PET-OMat-S (machine-learned potential) run on AuInSn (space group F-43m), Hg_In center, substitution level 1/8 finished: substitutional energy = 0.2 eV
hybrid DFT (HSE06) run on (010)-oriented Ca₂AuGa surface (space group Amm2), thickness t = 6.1 Å finished: theoretical E_gap = 0.0 eV